DFT results

## LaCrSi2 [Cmcm], (101) surface
DFT-r2SCAN results
electron work function: 3.5 eV

## Th2MoTc2CoSi4 [Ibam, no. 72], (103) slab
DFT-r2SCAN results
electron work function: 4.0 eV